Compound	Space group	Theory	Remark	Enthalpy of formation [eV per atom]
WCaS₄	P2/c, monoclinic	mBEEF	doubtful: it includes the strain energy of another functional's geometry	-0.94
Ru₄Ti₃Sb	R3̄m, rhombohedral	SevenNet-0 (machine-learned potential)	-	-0.65